Formula, Case, Functional, Remark, BE(N 1s) relative to the Fermi edge with single-line experimental calibration [eV], N 1s core-level shift with respect to the substrate line [eV]
bare (100) face of TiN, "surface N atom (bonded to 5 Ti, and to Si of the adsorbate; 0.1 Å above the adsorbate-free surface's top heavy atom) beside the adsorbed product of the step SiCl3* → SiCl2* + Cl* (earlier: Si2Cl6 dissociates at its bond to SiCl3; SiCl3 = trichlorosilyl), surface coverage 0.86 nm⁻²", PBEsol ΔSCF on r2SCAN+rVV10 geometries, "its lab check passed, but had no case like this; the program warned about the relaxation's electronic state; the product may have lower forms", 397.49, 0.05